Calculated properties

Q: What does SevenNet-l3i5 (machine-learned potential) give for triclinic Ba<sub>2</sub>AsPBr<sub>2</sub> (P1) (superlattice period 1 + 1)?
A: The ΔH<sub>f</sub> is -1.02 eV/atom.